Computed values

Calculations on HfZr in P-6m2 with Eliashberg theory (on r2SCAN's linear response, with PBEsol's spin-orbit correction) yield a λ⟨ω²⟩ (r2SCAN, with any SOC correction) of 95 meV² and a logarithmic average phonon frequency ω_log in r2SCAN, including any spin-orbit correction of 12.3 meV.
Calculations on tistarite (Ti2O3) (temperature: 300) with Boltzmann equation in the hybrid HSE06 yield an average κ_L at 300 K (HSE06, BTE) of 20.49 W m⁻¹ K⁻¹, a phonon thermal conductivity κ_ph in the direction where it is lowest, from the Boltzmann equation with HSE06 at 300 K of 18.91 W m⁻¹ K⁻¹, a κ_L anisotropy (max/min) at 300 K from the HSE06 phonon BTE of 1.25, a mode-averaged relative phonon linewidth ⟨Γ/ω⟩ (HSE06 + BTE, 300 K) of 0.95 % and a proportion of lattice thermal conductivity due to interband phonon tunnelling at 300 K (Boltzmann transport, HSE06) of 1.65 %. Measurements on Ti2O3 (R-3c) find a thermal conductivity of 4.4 W/(m K) (corundum type, 298 K, lattice part).
With hybrid DFT (HSE06), we obtain for ZnGaAlS4 (zinc gallium aluminum sulfide) in No. 82 a calculated band-gap energy of 4.08 eV.
With DFT (r2SCAN), we obtain for Hf4CoGa in F-43m a magnetic moment per atom of 0.00 μ_B/atom.
With DFT (r2SCAN), we obtain for intermetallic Hf6Os7Al16 in No. 225 a magnetic moment per atom of 0.00 μ_B/atom.
Calculations on Ag3VO4 (silver vanadium oxide) in No. 15 with strained cells' levels (r2SCAN, without spin-orbit coupling) yield a deformation potential Ξ of the conduction band of 2.8 eV.
Calculations on KTmS2 in R-3m with the Bethe-Salpeter equation (on r2SCAN's bands) yield an E_b^BSE (lowest singlet exciton) of 0.494 eV, an energy of the lowest singlet exciton relative to the lowest triplet of 144.0 meV, an oscillator strength of the first bright exciton along its strongest polarization direction of 0.3 per nm³, a first bright exciton's total oscillator strength of 0.18 per nm³, an energy spacing from the lowest singlet exciton (S_1) to the first nondark one of 0.000 meV and a first bright exciton energy above S_1 of 0.000 meV.
With HSE06, with r2SCAN's spin-orbit correction, we obtain for hexagonal perovskite MgBa3Sb2O9 (wavelength: 213, thickness: 1200, diameter: 40, bias: 3, gap: HSE06, bands: semilocal, electron mobility: 200) (remark: with an input set by hand) a calculated band gap energy E_g of the photodiode material of 4.83 eV.